With DFT (r2SCAN), we obtain for Ti2MoNi (space group P4/mmm) an elastic constant (C11) of 249 GPa, an elastic constant (C12) of 165 GPa, an elastic constant (C13) of 106 GPa, an elastic constant (C33) of 287 GPa, an elastic constant (C44) of 33.3 GPa and an elastic constant (C66) of 43.3 GPa.
With DFT (r2SCAN), we obtain for MgNbZnIn (space group Pmmm) an elastic constant (C44) of 67.3 GPa, an elastic constant (C55) of 74.0 GPa and an elastic constant (C66) of 84.0 GPa.
With DFT (r2SCAN), we obtain for HfZrC (space group C2/m) an elastic constant (C46) of -25.2 GPa.
With DFT (r2SCAN), we obtain for BaAg(SeO4)2 (space group P-1) an elastic constant (C44) of 21.9 GPa, an elastic constant (C55) of 32.0 GPa, an elastic constant (C66) of 24.3 GPa, an elastic constant (C14) of -14.1 GPa, an elastic constant (C15) of -2.0 GPa and an elastic constant (C16) of 5.7 GPa.
Calculations on β-Zn3(PO4)2 with DFT (r2SCAN) yield an elastic constant (C46) of -4.2 GPa.
With DFT (r2SCAN), we obtain for Ag3GaAl2 (space group Pmmn) an elastic constant (C44) of 36.1 GPa, an elastic constant (C55) of 47.9 GPa and an elastic constant (C66) of 32.9 GPa.
Calculations on Ti4In5Al2 (space group P2/m) with DFT (r2SCAN) yield an elastic constant (C11) of 156 GPa, an elastic constant (C12) of 45.5 GPa, an elastic constant (C13) of 53.1 GPa, an elastic constant (C22) of 166 GPa, an elastic constant (C23) of 64.8 GPa and an elastic constant (C33) of 169 GPa.
With r2SCAN+rVV10, we obtain for C12H22Br2 (space group C2/c) an elastic constant (C44) of 6.3 GPa, an elastic constant (C55) of 8.3 GPa, an elastic constant (C66) of 5.7 GPa, an elastic constant (C15) of 0.5 GPa, an elastic constant (C25) of -0.7 GPa and an elastic constant (C35) of 0.5 GPa.